Computed values

HSE06 hybrid DFT run on wurtzite GaN (P63mc), Ta on Ga's site, charge +1, spin 1/2, about Cs symmetry finished: net spin on all the Ga atoms = 0.12 electrons, net spin on all the N atoms = 0.19 electrons, net spin on all the Ta atoms = 0.69 electrons